First-principles data

Calculations on an I atom (bonded to 3 Mo of the surface) of reacted EtI (split into C2H5 (on Mo) and I (on Mo)) on clean Mo(110) surface (areal coverage of 0.89 per square nanometer) with PBEsol ΔSCF on r²SCAN+rVV10 geometries (remark: not checked against measurements; other products may be lower) yield a core-level I 3d5/2 binding-energy shift (relative to I bonded to C in gaseous EtI, after adding the adsorbate-free surface's work function) of -1.46 eV.